DFT results

dried amorphous SiO2, with strained, exposed Si and 1.4 free OH per nm², C atom (bonded to 3 H and Si; C-Si 1.85 Å) of intact adsorbed SiMe2(NMe2)2, coverage 0.69 per nm² / HSE06 ΔSCF on r2SCAN+rVV10 geometries (remark: its lab check passed, but had no case like this; one small patch, and a learned potential made the glass; the surface is metastable, as it has a lower form) / C 1s core ionization energy (relative to the vacuum level of the surface with no adsorbate, calibrated using one experimental peak): 290.79 eV
bare W(110), C atom (bonded to 2 C, and to 3 W of the surface; one of 2 alike) of intact adsorbed 3-hexyne, coverage 0.88 per nm² / r2SCAN ΔSCF on r2SCAN+rVV10 geometries (remark: its lab check passed, but had no case like this) / C 1s core-level binding energy (CLBE, Fermi-level reference, aligned to one measured peak): 284.04 eV
clean (111) surface of iridium, C atom (in C14H17Ru; bonded to 3 H and C; 4.9 Å above the adsorbate-free surface's top heavy atom) of reacted Ru(EtCp)2 (split into C14H17Ru (on Ir) and H (on Ir)), at a coverage of 0.98/nm² / RPBE ΔSCF on r2SCAN+rVV10 geometries (remark: its lab check passed, but had no case like this; other products may be lower; the hole is probably overscreened in this small cell; a charge-transfer final state, so the main line may lie higher) / C 1s core-level binding energy (CLBE, Fermi-level reference, aligned to one measured peak): 285.44 eV
β-Si3N4(0001) with 6.0 NH2 and 6.0 NH per nm², C atom (in C2H10HfN3; bonded to 3 H and N; one of 2 alike) of the adsorbed product of the step N-Hf(NH2)(NMe2)2* + NH3 → N-Hf(NH2)2(NMe2)* + HNMe2 (earlier: Hf(NMe2)4 binds at N-H and loses NMe2 as HNMe2, then NH3 replaces the grafted group's NMe2 with NH2, releasing HNMe2), coverage 0.67 per nm² / PBEsol ΔSCF on r2SCAN+rVV10 geometries (remark: its lab check passed, but had no case like this; the product may have lower forms) / C 1s core ionization energy (relative to the vacuum level of the surface with no adsorbate, calibrated using one experimental peak): 289.12 eV
Ru(0001)-(1×1)-H with H in all fcc hollows, C atom (in C8H25N4Ti, which has no bond to the surface; bonded to 3 H and N; one of 8 alike) of reacted Ti(NMe2)4 (turned into C8H25N4Ti (with H from the slab, with no bond to the surface)), at a coverage of 0.99/nm² / PBEsol ΔSCF on r2SCAN+rVV10 geometries (remark: its lab check passed, but had no case like this; other products may be lower; the hole is probably overscreened in this small cell; a charge-transfer final state, so the main line may lie higher) / C 1s core-level binding energy (CLBE, Fermi-level reference, aligned to one measured peak): 286.66 eV
am-InGaZnO4 with a surface OH concentration of 6.9 per nm², C atom (in C2H6Al; bonded to 3 H and Al; one of 2 alike) of the adsorbed product of the step O-H* + AlMe3 → O-AlMe2* + CH4, at a coverage of 0.86/nm² / r2SCAN ΔSCF on r2SCAN+rVV10 geometries (remark: its lab check passed, but had no case like this; one small patch, and a learned potential made the glass; the surface is metastable, as it has a lower form; the product may have lower forms) / C 1s core ionization energy (relative to the vacuum level of the surface with no adsorbate, calibrated using one experimental peak): 287.80 eV
bare RuAl(110), C atom (bonded to H, O and 2 C) of intact adsorbed iPrOH, coverage 1.00 per nm² / RPBE ΔSCF on r2SCAN+rVV10 geometries (remark: its lab check passed, but had no case like this) / C 1s core-level binding energy (CLBE, Fermi-level reference, aligned to one measured peak): 286.74 eV
fluorinated monoclinic HfO2(-111), with 18.3 F per nm², C atom (in CH3Al; bonded to 3 H and Al) of reacted AlMe3 (split into CH3Al (on F) and C2H6 (with no bond to the surface)), coverage 0.76 per nm² / PBEsol ΔSCF on r2SCAN+rVV10 geometries (remark: its lab check passed, but had no case like this; the surface is metastable, as it has a lower form; other products may be lower) / C 1s core ionization energy (relative to the vacuum level of the surface with no adsorbate, calibrated using one experimental peak): 290.89 eV
gaseous N,N'-diisopropylformamidine (HiPr-fmd), C atom (bonded to H and 2 N), molecule in vacuo / HSE06 ΔSCF on r2SCAN+rVV10 geometries / C 1s binding energy (referenced to the vacuum level, calibrated to one measured line): 292.03 eV / carbon 1s core-electron binding energy shift (ΔCEBE) from C bonded to 4 H in gaseous CH4: 1.19 eV
Si(100)-(2×1), with one OH and one H on each dimer, and every OH on the same side of the row, C atom (in C3H7O; bonded to H, O and 2 C) of reacted acetone (turned into C3H7O (with H from the slab, on Si)), coverage 0.85 per nm² / HSE06 ΔSCF on r2SCAN+rVV10 geometries (remark: other products may be lower) / C 1s core ionization energy (relative to the vacuum level of the surface with no adsorbate, calibrated using one experimental peak): 290.70 eV
gaseous (N,N'-diisopropylacetamidinato)copper dimer ([Cu(iPr-amd)]2), C atom (bonded to 3 H and C; C-C 1.53 Å; one of 8 alike), molecule in vacuo / HSE06 ΔSCF on r2SCAN+rVV10 geometries (remark: its lab check passed, but lacked some of these elements) / C 1s binding energy (referenced to the vacuum level, calibrated to one measured line): 289.92 eV / carbon 1s core-electron binding energy shift (ΔCEBE) from C bonded to 4 H in gaseous CH4: -0.92 eV
bare Mo(110), C atom (in CH3Ga; bonded to 3 H and Ga) of reacted GaMe3 (split into CH3Ga (on Mo) and 2 × CH3 (on Mo)), coverage 0.89 per nm² / RPBE ΔSCF on r2SCAN+rVV10 geometries (remark: its lab check passed, but had no case like this; other products may be lower) / C 1s core-level binding energy (CLBE, Fermi-level reference, aligned to one measured peak): 283.70 eV
pristine (001) facet of C54-type TiSi2, C atom (in C4F5; bonded to F and 2 C) of reacted octafluorocyclobutane (split into F (on Ti), C4F5 (on Ti) and 2 × F (on Si and Ti)), at a coverage of 0.64/nm² / r2SCAN ΔSCF on r2SCAN+rVV10 geometries (remark: its lab check passed, but had no case like this; the thin slab distorts; the surface is metastable, as it has a lower form; other products may be lower) / C 1s core-level binding energy (CLBE, Fermi-level reference, aligned to one measured peak): 285.96 eV
bare CoSi2(111), ending in a Si-Co-Si trilayer, C atom (in C4H10AlO; bonded to 3 H and Al) of reacted AlMe2(OiPr) (split into C4H10AlO (on Co and Si) and CH3 (on Si)), coverage 0.91 per nm² / PBEsol ΔSCF on r2SCAN+rVV10 geometries (remark: its lab check passed, but had no case like this; other products may be lower) / C 1s core-level binding energy (CLBE, Fermi-level reference, aligned to one measured peak): 283.89 eV
(0001) face of wurtzite-structure ZnO after hydroxylation, carrying 5.6 OH bridges per nm², C atom (bonded to 3 H and C) of intact adsorbed acetic acid, at a coverage of 0.92/nm² / PBEsol ΔSCF on r2SCAN+rVV10 geometries (remark: the slab has an unscreened polarization field; the slab's own field lowers the top's lines by roughly 0.2 eV against the substrate's; at best metastable, as a reacted form is lower; a bond of the surface opens) / C 1s core ionization energy (relative to the vacuum level of the surface with no adsorbate, calibrated using one experimental peak): 288.09 eV
am-Al2O3 with a surface F concentration of 7.2 at./nm², C atom (bonded to H, N and C; one of 2 alike) of intact adsorbed pyridine, at a coverage of 0.90/nm² / PBEsol ΔSCF on r2SCAN+rVV10 geometries (remark: its lab check passed, but had no case like this; one small patch, and a learned potential made the glass; the surface is metastable, as it has a lower form) / C 1s core ionization energy (relative to the vacuum level of the surface with no adsorbate, calibrated using one experimental peak): 292.67 eV
hydroxylated anatase TiO2(001), with 4.7 terminal OH per nm², C atom (in C2F3O2; bonded to 2 O and C) of the adsorbed product of the step OH* + CF3COOH → O2CCF3* + H2O, coverage 0.78 per nm² / PBEsol ΔSCF on r2SCAN+rVV10 geometries (remark: its lab check passed, but had no case like this; the real surface's full reconstruction is left out; the product may have lower forms; less sure, as electrons probably drifted into a level that the hole pulls down) / C 1s core ionization energy (relative to the vacuum level of the surface with no adsorbate, calibrated using one experimental peak): 294.34 eV
clean TiN(100), C atom (bonded to 2 H and 2 C; one of 2 alike) of intact adsorbed BuSH, at a coverage of 0.86/nm² / RPBE ΔSCF on r2SCAN+rVV10 geometries (remark: its lab check passed, but had no case like this; the hole is probably overscreened in this small cell) / C 1s core-level binding energy (CLBE, Fermi-level reference, aligned to one measured peak): 286.43 eV
gaseous ethoxytrimethylsilane (SiMe3(OEt)), C atom (bonded to 2 H, O and C), molecule in vacuo / PBEsol ΔSCF on r2SCAN+rVV10 geometries / C 1s binding energy (referenced to the vacuum level, calibrated to one measured line): 292.02 eV / carbon 1s core-electron binding energy shift (ΔCEBE) from C bonded to 4 H in gaseous CH4: 1.18 eV